Computed values

PBE predicts that Tl₂PbSnICl₅ (space group Pmmm) has a density ρ of 4.484 g/cm^3, an average nearest-neighbor distance of 3.033 Å, an a-axis lattice constant of 5.595 Å, a unit cell dimension b of 6.147 Å, a lattice constant c of 11.18 Å and an average nearest-neighbor distance at the 12-coordinate Tl site of 4.092 Å.